DFT results

Within MACE-MPA-0+D3(BJ) (machine-learned potential), a 2D sheet of Bi3SbSe6 (uniaxial strain of -1% in the sheet plane, transverse to the shortest primitive vector) is found to have a strain energy of 0.413 meV per atom and a 2D uniaxial stress σ (positive in tension) of -0.447 N/m.
HfSn2GeO8 (space group Pmmm) (-0.8% biaxial strain in the (100) plane) was studied in r2SCAN, where its strain energy equals 1.887 meV per atom and its mean in-plane stress (negative in compression) equals -3.023 GPa.
Within PW91, zinc-blende CdTe (space group F-43m) (+0.8% uniaxial strain along [001]) is found to have a strain energy of 0.172 meV per atom and a uniaxial stress (tension positive) of 0.188 GPa.
HgVLu (space group #42) ((010) plane strained biaxially by -3%, remaining dimensions unchanged) was studied in PBEsol (remark: doubtful), where its strain energy equals 28.04 meV per atom.